Simulation summary

CuMg5O6 (C2/m), temperature: 300 by HSE06 (remark: without scattering by spins) → largest principal value of the lattice thermal conductivity tensor at 300 K (HSE06, phonon BTE) 28.76 W/mK, mean phonon thermal conductivity κph at 300 K for isotopically pure material (Boltzmann transport, HSE06) 21.59 W/mK, a-axis lattice thermal conductivity at 300 K (BTE, HSE06) 21.99 W/mK, HSE06 phonon thermal conductivity in the b direction at 300 K from Boltzmann transport theory 28.76 W/mK, phonon thermal conductivity along c at 300 K from Boltzmann transport calculations with the HSE06 hybrid functional 10.06 W/mK